[r2SCAN] monoclinic Ag5Si (#12): average of the 12 shortest interatomic distances from the Ag site = 2.924 angstrom
[r2SCAN] monoclinic Co3Ag2Cu (#12): average of the 12 shortest interatomic distances from the Ag site = 2.708 angstrom
[r2SCAN] monoclinic WAg2Ni2 (#12): average of the 12 shortest interatomic distances from the Ag site = 2.781 angstrom
[PBEsol] Ag3Zn8 (C2/m): average of the 12 shortest interatomic distances from the Ag site = 2.745 angstrom
[r2SCAN] monoclinic Mn2Au4Ag3 (#12): average of the 12 shortest interatomic distances from the Ag site = 2.885 angstrom
[r2SCAN] monoclinic Hf2Ti4AgSb (#6): average of the 12 shortest interatomic distances from the Ag site = 2.946 angstrom
[r2SCAN] monoclinic Ag7Ni3 (#12): average of the 12 shortest interatomic distances from the Ag site = 2.786 angstrom